## amorphous InGaZnO4 surface model (OH coverage = 6.9 nm⁻²), band of the C-C stretch of CH3 bonded to C (mixed with the rock of CH3 bonded to C; the 2nd highest in wavenumber of 3 such; one mode per cell) at the reacting site before the step O-H* + O-SiH2(NHtBu)* → (O)2SiH2* + tBuNH2 (earlier: SiH2(NHtBu)2 binds at O-H and loses NHtBu as tBuNH2), cell area 1.2 nm²
GGA-PBEsol results
remark: not checked against measurements; one small patch, and a learned potential made the glass; rough, from few k-points
infrared intensity per cell, sum of the two in-plane polarizations: 55 km/mol

## α-Ga2O3 (R-3c) with a 3.12% In fraction on the Ga sublattice (1.3×10²¹ cm⁻³), periodically repeated neutral dopants, lattice constants fixed at the undoped r2SCAN values, no SOC
TASK on r²SCAN geometries results
remark: not checked against measurements
change in VBM energy due to doping, with the host atom cores as reference: -0.002 eV
band-unfolding weight of the VBM state: 98 %
In character of the VBM: 2.2 %
CBM shift upon doping, with host-core alignment: 0.003 eV
fraction of spectral weight preserved at the conduction band edge: 100 %
In character of the CBM: 2.3 %

## Cl-covered Ge(001)-2×1, neutral Te atom on Ge's site, 1.28 nm² cell
r²SCAN+rVV10 results
remark: this method missed its lab check
E_seg (layer 9 → layer 1), with that site's Cl released as ½ Cl2(g), negative if favorable: -0.33 eV

## theta-Al2O3 (C2/m), F on O's site next to Mg on Al's site, charge +1, spin 1/2, on the O site with 3 Al at a mean 1.83 Å and the Al site with 6 O at a mean 1.93 Å, about C1 symmetry, nucleus: O with 2 Al at 1.83 to 1.98 Å and 1 Mg at 2.10 Å, with the most spin
HSE results
remark: HSE06, which gave the structure, may spread the hole too far
¹⁷O principal hyperfine coupling constant (smallest in magnitude): 70.0 MHz
intermediate-magnitude principal value of the ¹⁷O hyperfine tensor: 70.7 MHz
principal component of A(¹⁷O) with the largest absolute value: -293 MHz
core correction A_1c to the ¹⁷O Fermi-contact hyperfine coupling: 102 MHz

## the reaction Ru(tmm)(CO)3* → Ru(tmm)(CO)2* + CO* on Ru(10-15) precovered with 2.4 tmm per nm², 1.69 nm² cell, tmm: trimethylenemethane
harmonic transition-state theory on RPBE//rev-vdW-DF2 results
remark: a ligand is bound by another atom than usual; may be too fast, as any rise to the separated fragments isn't counted; the reactant is unbound in this method, so this means little
lg(k_fwd/s⁻¹) at 200 °C: 12.9
lg(k_fwd/s⁻¹) at 300 °C: 12.9
lg(k_fwd/s⁻¹) at 400 °C: 12.9

## unsupported 6-cation-layer ZrO2 (111) slab cleaved from the monoclinic P21/c phase, Gd-doped in the first subsurface cation layer, 2 Gd on Zr sites and 1 oxygen vacancy per 49 Å², unpassivated
PBEsol on r²SCAN+rVV10 geometries results
remark: not checked against measurements
doping reaction energy (reactant: bixbyite Gd2O3, by-product: monoclinic ZrO2): 0.052 eV per Gd
doping-induced shift of the dopant-side vacuum level relative to the far-side vacuum level: -0.66 eV

## amorphous phase of In-Ga-Zn-O with 2:1:2 cation stoichiometry, O atom (of a hydroxyl; neighbours Zn at 2.03 Å (which has 4 O), In at 2.08 Å (5 O); H at 0.973 Å; 0.97 Å from the defect) at an O vacancy holding two H (charge +2; as one H on metal and a hydroxyl; the missing O was bonded to 2 In and 1 Zn; nearest metals In at 1.8 Å, Zn at 2.5 Å, Zn at 2.7 Å, In at 2.8 Å and Zn at 3.2 Å)
r²SCAN results
remark: such values missed their lab check; a learned potential made the glass; the structure isn't a minimum in HSE06; includes a lasting rearrangement of the glass; the sign means little, as η is near 1
¹⁷O C_Q: 6.44 MHz
EFG asymmetry parameter η: 0.87

## H2O* → OH* + H* on Mo(321) already carrying 10.8 × 10¹⁴ F adatoms/cm², surface cell area 1.11 nm²
optB88-vdW//rev-vdW-DF2 results
remark: the same calculation in rev-vdW-DF2 missed its lab check on clean surfaces' barriers; the barrier may be too high, as the path starts above the reactants' lowest state; the layer rearranges into a higher form than its reference, and a lower one may exist; it binds differently on the clean surface
ΔE_TS relative to the clean surface (gas-phase reference for both): 0.83 eV

## HfO2 (Pca21), Mg on Hf's site next to Ta on Hf's site, charge -2, spin 1/2, about C1 symmetry, nucleus: Mg with 6 O at 2.12 to 2.30 Å, part of the defect, 3.65 Å from the atom with the most spin
DD-PBE0 on HSE06 geometries results
remark: the electron may be partly the host's own
²⁵Mg NQCC: -5.35 MHz
Voronoi spin population of the atom: 0.000 electrons

## amorphous In-Ga-Zn oxide (In:Ga:Zn = 3:1:1), Zn atom (bonded to 5 O; to 4 O without the defect; 3.97 Å from the defect) at interstitial H (charge -1; as H on metal; nearest metals Zn at 1.6 Å, Ga at 1.8 Å, In at 3.1 Å, In at 3.3 Å and In at 3.3 Å)
r²SCAN results
remark: not checked against measurements; a learned potential made the glass; usually not the lowest form at this charge; without the cell's charged background, about 0.2 eV higher per unit of positive charge; with the core hole its sign may differ
ΔE_B(Zn 1s, initial state) with respect to the pristine-film Zn average: -0.19 eV
Zn 1s binding energy shift in the initial-state approximation, relative to the same atom without the defect: 0.10 eV

## iridium (Fm-3m, #225), cleavage along a (111) plane decorated with F interstitials, F areal density 3.91 nm⁻², i.e. 1 per 4 in-plane primitive cells, uncharged cell, interlayer spacing 2.22 Å at the cut
r²SCAN results
remark: not checked against measurements; r2SCAN probably overstates the clean faces' magnetism
relaxed ΔW_sep per F atom (bulk-to-surface E_seg, negative if embrittling): -6.81 eV
relative change in relaxed cleavage energy compared with the pristine crystal: -84.6 %
relaxed work of separation W_sep (both surfaces combined): 0.777 J/m2

## amorphous phase of In-Ga-Zn-O with 2:1:3 cation stoichiometry, O atom (bonded to 1 In and 3 Zn; 2.63 Å from the defect) at an O vacancy holding two H (charge 0; as two H on metals; the missing O was bonded to 3 In and 1 Zn; nearest metals In at 2.0 Å, In at 2.1 Å, Zn at 2.5 Å, In at 2.6 Å and Zn at 3.2 Å)
HSE06 on r²SCAN geometries results
remark: such values missed their lab check; a learned potential made the glass
¹⁷O C_Q: 2.21 MHz